We ran r²SCAN with semicore states on an O atom (bonded to 4 In at 2.12 to 2.50 Å) in a-InGaZnO (In:Ga:Zn = 3:2:1) (undefected host, quenched structure no. 6) (remark: such values missed their lab check; a learned potential made the glass) and found that its ¹⁷O NMR quadrupolar coupling parameter C_Q is 3.91 MHz.

We ran LAK on r²SCAN geometries on an O atom (bonded to 3 In and 1 Zn; 2.43 Å from the defect) at an O vacancy with one H 2.9 Å away (charge -1; as H on metal; the missing O was bonded to 1 In and 3 Zn; the metals nearest to the vacant site are Zn at 1.5 Å, Zn at 1.6 Å, Zn at 1.9 Å, In at 2.7 Å and In at 2.9 Å) in amorphous ternary oxide containing indium and zinc in a mole ratio of 1 to 2 (remark: such values missed their lab check; a learned potential made the glass; metals trap two of the electrons, and in HSE06 such forms are almost never as stable as charge +1; the sign means little, as η is near 1) and found that its ¹⁷O NMR quadrupolar coupling parameter C_Q is -1.46 MHz.

When an O atom (bonded to 2 In and 2 Zn at 1.88 to 2.35 Å) in a-InGaZnO (In:Ga:Zn = 2:1:3) (undefected host, quenched structure no. 4) is calculated with LAK on r²SCAN geometries (remark: such values missed their lab check; a learned potential made the glass), the ¹⁷O NMR quadrupolar coupling parameter C_Q is 2.24 MHz.

We ran HSE06 on r²SCAN geometries on an O atom (bonded to 3 In and 1 Zn; 3.31 Å from the defect) at an O vacancy with one H 2.5 Å away (charge -1; as H on metal; the missing O was bonded to 4 In; the metals nearest to the vacant site are In at 1.6 Å, In at 1.9 Å, In at 2.4 Å, In at 2.6 Å and Zn at 3.6 Å) in amorphous ternary oxide containing indium and zinc in a mole ratio of 2 to 1 (remark: such values missed their lab check; a learned potential made the glass; it may ionize in a larger cell; metals trap two of the electrons, and in HSE06 such forms are almost never as stable as charge +1) and found that its ¹⁷O NMR quadrupolar coupling parameter C_Q is 1.83 MHz.